Computed values

Task: estimate the PET-OMat-S (machine-learned potential) result for MoFe5 (C2/m) (on the lattice of MoCr5) (remark: without LO-TO splitting).
Answer: top optical phonon 284 cm-1